Simulation summary

| Crystal | Case | Method | Remark | Result |
|---|---|---|---|---|
| first transition state in the aqueous oxidation of the Si-C bond of Si(OSiH3)(OH)2-CH3 (a cluster model of a low-k organosilicate) by HO2⁻ | 3 further explicit waters, etchant at 1 mol/L, multistep oxidation; at this point: Si-O forms | ωB97M-V/SMD//B3LYP-D4 | - | Si-C Wiberg bond order (bond to the leaving group) 0.79; intrinsic atomic orbital charge on the central Si 1.79 e; intrinsic atomic orbital charge on the leaving C -0.92 e; Si-O Wiberg bond order (forming bond) 0.19 |
| amorphous HfO2 surface bearing 6.7 OH groups per nm² | reaction O-H* + ZnEt2 → O-ZnEt* + C2H6 (first ligand exchange), 1.19 nm² slab cell | transition-state theory on rev-vdW-DF2//r2SCAN+rVV10 | r2SCAN+rVV10 missed its lab check on barriers; one patch of a glass that a learned potential made | log10 of the rate constant of crossing the barrier in s⁻¹ (from the adsorbed state, 300 °C) 8.4; log10 of the rate constant of crossing the barrier in s⁻¹ (from the adsorbed state, 400 °C) 9.0 |
| cubic diamond (carbon) | magnesium–aluminum defect pair (Mg_C–Al_C), charge 0, spin 1/2, about Cs symmetry, nucleus: Al with 6 C at 1.88 to 2.26 Å and 1 Mg at 2.16 Å, part of the defect, 1.93 Å from the atom with the most spin | PBEsol on HSE06 geometries | the isotropic part lacks core polarization | isotropic ²⁷Al hyperfine coupling a -29.2 MHz; axial ²⁷Al hyperfine coupling b (A∥ = a + 2b) 6.58 MHz |
| bond scission in CHCHCHC* yielding CCHCHC* + H* on hexagonal MoSi2(10-11) terminated by Si atoms | - | optB88-vdW//rev-vdW-DF2 | the same calculation in rev-vdW-DF2 missed its lab check; the surface itself rearranges; a much lower path may exist | activation barrier from the adsorbed reactant 1.01 eV |
| amorphous In-Ga oxide (In:Ga = 1:1) | O atom (bonded to 3 In and 1 Ga; 2.88 Å from the defect) at an O vacancy with one H 3.2 Å away (charge -1; as H on metal; the missing O was bonded to 3 In and 1 Ga; the metals nearest to the vacant site are Ga at 1.7 Å, In at 1.8 Å, In at 2.5 Å, Ga at 3.6 Å and Ga at 3.7 Å) | DFT (r2SCAN) | such values missed their lab check; a learned potential made the glass; metals trap two of the electrons, and in HSE06 such forms are almost never as stable as charge +1 | quadrupole coupling C_Q of ¹⁷O 2.75 MHz; field-gradient asymmetry η 0.88 |
| Be-Ge co-doped wurtzite GaN with 4.17% Be and 4.17% Ge on the cation sites | 0 GPa, Ga44Be2Ge2N48 quasirandom supercell, single configuration, one polar domain | DFT-LDA | not checked against measurements | elastic constant C11 368 GPa; elastic constant C12 136 GPa; elastic constant C13 99 GPa; elastic constant C33 409 GPa; elastic constant C44 97 GPa |
| HNMe2 adsorbed on hydroxylated α-Al2O3(0001), with 5.1 terminal OH and 5.1 bridging OH per nm² | coverage 0.73 per nm², reacted: C2H8N (with H from the surface, unbound) | RPBE-D3//r2SCAN+rVV10 | not checked against measurements; other products may be lower | reactive adsorption energy from the gas (negative if exothermic) -1.86 eV |
| SiO2(101) (α-cristobalite, 4.9 single silanols/nm²) | band of the antisymmetric Hf-Cl stretch of Cl bonded to Hf (one mode per cell) at the reacting site after the step Y-O-H* + HfCl4 → Y-O-HfCl3* + HCl (earlier: YCp3 binds at O-H and loses Cp as CpH, then H2O replaces the grafted group's Cp with OH, releasing CpH (twice)), lateral cell size 1.6 nm² | r2SCAN+rVV10 | one OH had gained or lost an atom beforehand, which the equation doesn't show; the product may have lower forms | mean length of the stretching bonds 2.364 Å; Cartesian force constant between the bond's two atoms (along the bond) 13.0 eV/Å² |
| a-InGaZnO4 terminated by OH at an areal density of 6.9 nm⁻² | band of the bend of OH bonded to Hf and In (the lower in wavenumber of 2 such; one mode per cell) at the reacting site after the step O-HfCl3* + H2O → O-HfCl2(OH)* + HCl (earlier: HfCl4 binds at O-H and loses Cl as HCl), lateral cell size 1.2 nm² | DFT (PBEsol) | not checked against measurements; one small patch, and a learned potential made the glass; other bonds also changed, which the equation doesn't show; the product may have lower forms; less sure, as it couples to atoms that were held | infrared intensity (per cell, field normal to the surface) 2.4 km/mol |
| thermal (plasma-free) ALD of W on W(110), WOF4 + HCOOH chemistry | doses: 10 Pa for 2 s then 100 Pa for 10 s, with 5 s purges | a mean-field microkinetic model on r2SCAN+rVV10//rev-vdW-DF2 (worse than guessing on published processes) | this model missed its lab check; saturation is unsure, as dense layers rebuild the surface; no growth of W, with solid C favoured; that may be false, as this functional puts deposition too far uphill | net W growth per cycle (100 °C) 0.00 atoms/nm² |
| rutile stannic oxide | zinc–nitrogen defect pair (Zn_Sn–N_O), charge state +3, C1 symmetry | PBEsol at r2SCAN's lattice | - | mean distance from N to 2 O neighbours (for the defect's N) 1.271 Å |
| an O vacancy with 2 N in place of 2 O beside it near the interface of amorphous Al2O3 on amorphous InGa3Zn2O8 | 0.3 Å into the amorphous InGa3Zn2O8 from interface 1 | HISS | one site in one model; involves a charge at which two N have bonded as N2 or its anion; the defect moves or rebonds away from this site; includes a wider rearrangement of the stack; an unsure charge correction; the same calculation in HSE06 missed its lab check | transition level above valence band of amorphous InGa3Zn2O8 (+6/+3) 2.47 eV |